monoclinic Sc$_{2}$Ni$_{2}$GaSi (#12) / PET-OMat-S (machine-learned potential) / mixing energy relative to ScNiGa and ScNiSi in the Imma structure 9.910 meV atom⁻¹